DFT results

HISS gives a neutral Ga self-interstitial (Ga_i) in Ti3GaC (Cmmm, orthorhombic) (30-atom simulation cell) (remark: doubtful: the average over energy may be far from the value at the Fermi level itself, and can even change the other way) a density of states within about 0.4 eV of the Fermi level of 0.399 states/eV per atom.
r²SCAN+rVV10 gives a Ni substitutional on Rh (Ni_Rh) in Zr2NbRh (P4/mmm, tetragonal) (1-in-8 replacement) a density of states within about 0.4 eV of the Fermi level of 0.925 states/eV per atom.